Calculated properties

r2SCAN predicts that monoclinic thallium antimony sulfide (TlSbS₂) (P2₁/c) has an incompressibility of 19 GPa.